Measurements on Sb2Te3 (phase not stated) find a band gap of 0.3 eV (approximate value, p-type). GGA-PBEsol gives Sb2Te3 (space group C2/m) (remark: doubtful: the gap is so narrow that the bands may be crossed or inverted) a calculated energy band gap of 0.11 eV.